crystal & space group & system & functional & remark & highest zone-center phonon frequency [cm⁻¹] \\
\hline
AgPtW & P4/nmm & +2.4% isotropic strain within the (001) plane & HSE & without LO-TO splitting & 218 \\
NaYSSe & Cmmm & - & MACE-MPA-0 (machine-learned potential) & without LO-TO splitting & 302 \\
Pd₂YGe₂ & I4/mmm & - & HSE & without LO-TO splitting & 264 \\
AlBAs₂ & R3m & - & GGA-PBEsol & without LO-TO splitting & 631 \\